Computed values

the GaPt5P(112) surface (space group P4/mmm, tetragonal) was studied in r2SCAN+rVV10, where its surface energy equals 1.82 J/m^2.

Within r2SCAN+rVV10, the MnCr(100) surface (space group Pm-3m, cubic) is found to have a surface energy of 2.01 J/m^2.

Within DFT-r2SCAN, the Pd3MgB(100) surface (space group Pm-3m, cubic) is found to have a surface energy of 1.19 J/m^2.

The (102) surface of CaNiSiH (space group Pnma) (no spin) was studied in r2SCAN+rVV10, where its surface energy equals 1.20 J/m^2.

the InPtMgLi(331) surface (space group F-43m, cubic) was studied in r2SCAN+rVV10, where its surface energy equals 1.22 J/m^2.

The (110) surface of B2 RhAl (space group Pm-3m) was studied in DFT-PBE, where its surface energy equals 1.76 J/m^2.

Within DFT-r2SCAN, the (02-21) surface of Hf2IrAl3 (space group R-3m) is found to have a surface energy of 1.96 J/m^2.

the WC-type zirconium monotelluride(20-21) surface was studied in DFT-PBE, where its surface energy equals 1.12 J/m^2.